{"formula": "ordered AlP0.5As0.25Sb0.25", "sg": "I-42m", "xc": "PET-OMAD-S (machine-learned potential)", "B0 [GPa]": 69}
{"formula": "ordered Sc0.5In0.5N", "sg": "R3m", "xc": "MACE-MPA-0 (machine-learned potential)", "B0 [GPa]": 116}
{"formula": "Zr2NiGe", "sg": "P21/m", "xc": "PBEsol", "B0 [GPa]": 144}
{"formula": "ordered HgS0.5Se0.25Te0.25", "sg": "I-4", "xc": "PET-MAD-S 1.6 (machine-learned potential)", "B0 [GPa]": 48}